melt-quenched amorphous InGaZnO$_{4}$ (quench rate 270 K/ps), O atom (bonded to 2 Ga and 1 Zn; to 2 Ga and 2 Zn without the defect; 3.58 Å from the defect) at an O vacancy (charge +2; the missing O was bonded to 1 In, 1 Ga and 1 Zn; nearest metals Zn at 2.1 Å, In at 2.5 Å, Ga at 3.0 Å, Ga at 3.1 Å and Ga at 3.5 Å) / LAK on r2SCAN geometries (remark: such values missed their lab check; a learned potential made the glass) / quadrupole coupling C_Q of ¹⁷O: -3.03 MHz